Computed values

Q: What does ωB97M-V/C-PCM//B3LYP-D4 with no outer waters give for the reaction [MoO<sub>3</sub>(OH)]⁻ + H<sub>2</sub>O<sub>2</sub> ⇌ [MoO<sub>2</sub>(O<sub>2</sub>)(OH)]⁻ + H<sub>2</sub>O in aqueous solution (ligand, in any protonation state: peroxide) (remark: not checked against measurements, and ωB97M-V/SMD's mean absolute error on binding constants is 8.1 log units)?
A: The log10(K<sub>eq</sub>) at T = 25 °C is 5.3.

Q: What does ωB97M-V/SMD//B3LYP-D4 with 12 explicit outer waters plus a DLPNO-CCSD(T) correction found without them give for the aqueous equilibrium [NbOF(OH)2(H2O)2] + HF ⇌ [NbOF2(OH)(H2O)2] + H2O (remark: not checked against measurements, and ωB97M-V/SMD's mean absolute error on binding constants is 1.8 log units)?
A: The log10(K<sub>eq</sub>) at T = 25 °C is 4.6.